DFT results

CrCo<sub>2</sub>GaC (space group P4/mmm), neutral vacancy on the carbon sublattice, 30-atom cell, from the pure elements; HSE (remark: doubtful: it includes the strain energy of another functional's geometry); formation energy -1.13 eV